DFT results

1. Mg3Fe2Ga in Fd-3m: DFT-r2SCAN formation enthalpy -0.04 eV atom⁻¹
2. Rb3Ca(PO4)2 in C2/m: DFT-r2SCAN m_e* 1.30 m0
3. Tl3Sc(BO3)2 in P-3m1: r²SCAN shifted to the HSE06 gap refractive index perpendicular to the c axis at 589 nm 2.48, index of refraction along c at a wavelength of 589 nm 2.23
4. Ti11O14 in P-1: DFT-HSE06 calculated lowest direct bandgap 1.01 eV
5. In15SnO24 in C2: DFT-r2SCAN (remark: metallic, and in good metals electrons carry most of the heat) Pugh's ratio B/G 2.69, longitudinal elastic wave velocity (v_l) 5.97 km/s, shear wave velocity 2.98 km/s, average sound velocity 3.34 km/s, Debye temperature θ_D 421 K, κ_L,min 1.2 W/(m·K)
6. CaPtAgGa2 in P4/nmm: DFT-r2SCAN unscreened free-electron (Drude) plasma energy 5.43 eV, lowest principal unscreened plasma frequency 4.33 eV, energy of the lowest-lying plasmon 11.87 eV, plasmonic figure of merit −ε′/ε″ at 633 nm 1.0, total solar absorptance of an opaque surface 28 %, visible light transmittance of a 10 nm film 34 %
7. niobium oxyphosphate in Pnma: DFT-r2SCAN n(Nb 4d) per atom summed over filled states 2.5, Nb 4d-band center vs. VBM (occupied states) -3.71 eV, n(P 3p) per atom summed over filled states 1.0, P 3p-band center vs. VBM (occupied states) -5.26 eV, n(O 2p) per atom summed over filled states 4.9, O 2p-band center vs. VBM (occupied states) -2.66 eV
8. LaFeBN in P4/nmm: DFT-r2SCAN n(B 2p) per atom summed over filled states 2.2, DOS-weighted average of E − E_F over occupied B 2p states -3.82 eV, n(N 2p) per atom summed over filled states 3.9, DOS-weighted average of E − E_F over occupied N 2p states -3.99 eV
9. potassium tetrabromoaluminate in Pnna: r²SCAN+rVV10 m_e* along a 0.38 m0, conduction-band effective mass along b 0.40 m0, electron effective mass along the c axis 0.40 m0
10. Ta6TeSe2 in C2/m: r²SCAN+rVV10 Ta–Se nearest-neighbor distance 2.66 angstrom, shortest Ta–Ta distance 2.82 angstrom, Ta–Te nearest-neighbor distance 2.85 angstrom
11. L21 Fe2CrGa: DFT-r2SCAN ε_2 at 3 eV excluding the intraband (Drude) term 19, ε_2 at 5 eV excluding the intraband (Drude) term 7.8
12. Zr2NiPdCu2Ga2 in P-4m2: DFT-r2SCAN optical reflectivity R at 450 nm 45 %, optical reflectivity R at 550 nm 42 %, optical reflectivity R at 633 nm 46 %, optical reflectivity R at 650 nm 47 %
13. Mg4AuSn2 in Cmmm: DFT-r2SCAN mean atoms-in-molecules (AIM) basin volume for Mg 7.4 Å³, mean atoms-in-molecules (AIM) basin volume for Au 42.6 Å³, mean atoms-in-molecules (AIM) basin volume for Sn 42.8 Å³
14. C14 CaAl2 in P63/mmc: DFT-r2SCAN unscreened free-electron (Drude) plasma energy 4.84 eV, lowest principal unscreened plasma frequency 4.45 eV, energy of the lowest-lying plasmon 13.15 eV, plasmonic figure of merit −ε′/ε″ at 633 nm 0.20, total solar absorptance of an opaque surface 32 %, visible light transmittance of a 10 nm film 25 %
15. ordered Mg0.25Cd0.75O in Pmmm: DFT-r2SCAN m_e* 0.20 m0
16. Ag10In6Ga in P-31m: DFT-r2SCAN ⟨q_Bader⟩(Ag) -0.19 e, ⟨q_Bader⟩(In) 0.34 e, ⟨q_Bader⟩(Ga) -0.12 e
17. ordered CeTe0.5Se1.5 in Pma2: r²SCAN+rVV10 bulk resistivity times mean free path along the axis where the product is largest 644 ×10⁻¹⁶ Ω m², spin polarisation of the current -23 %
18. Cs3Rb2InI6 in C2/m: r²SCAN+rVV10 mean atomic volume 51.0 Å³ per atom
19. SrCa4Cu2N4 in P4/ncc: DFT-r2SCAN Pugh's ratio B/G 2.02, longitudinal elastic wave velocity (v_l) 5.82 km/s, shear wave velocity 3.18 km/s, average sound velocity 3.54 km/s, Debye temperature θ_D 399 K, κ_L,min 0.97 W/(m·K)
20. Na3Ho2BiO6 in C2/m: DFT-r2SCAN m_e* 4.10 m0
21. C22H19CuN3O5S in P1: r²SCAN+rVV10 calculated electronic band gap 1.72 eV
22. Hf3FeRh2GaAl2 in Imm2: DFT-r2SCAN ⟨q_Bader⟩(Hf) 1.55 e, ⟨q_Bader⟩(Fe) -1.70 e, ⟨q_Bader⟩(Rh) -2.25 e, ⟨q_Bader⟩(Ga) -0.43 e, ⟨q_Bader⟩(Al) 0.99 e
23. KCaCoCl5 in C2/c: r²SCAN+U+rVV10 effective mass of electrons at an angle of 4° to the normal of the ab plane 43 m0
24. Li3RaSb2 in C2/m: r²SCAN+rVV10 mean atomic volume 26.6 Å³ per atom
25. KAgYCl6 in C2: DFT-HSE06 magnitude of the largest Ag magnetic moment within atomic spheres 0.43 Bohr magnetons, magnitude of the largest Cl magnetic moment within atomic spheres 0.13 Bohr magnetons
26. CaAuIn2 in Cmcm: DFT-r2SCAN magnitude of the In quadrupole coupling constant 101 MHz, highest-frequency In NQR line 16.4 MHz
27. Y4BiTeSe2 in P2/m: r²SCAN+rVV10 calculated electronic band gap 0.00 eV
28. LaAg2 in P6/mmm: DFT-r2SCAN calculated electronic band gap 0.00 eV
29. CsRbHg2F8 in I-4: DFT-r2SCAN net magnetization 0.00 μB/atom
30. Dy2CuGe4O12 in P-1: DFT-HSE06 (remark: 4f levels left out) calculated lowest direct bandgap 4.60 eV
31. Ca2CoCu3Ge4 in P-4m2: DFT-r2SCAN Cu–Ge nearest-neighbor distance 2.41 angstrom, Co–Ge nearest-neighbor distance 2.42 angstrom, Ca–Ge nearest-neighbor distance 3.13 angstrom
32. PbMgF4 in Cmc21: DFT-r2SCAN Mg–F nearest-neighbor distance 1.93 angstrom, Pb–F nearest-neighbor distance 2.42 angstrom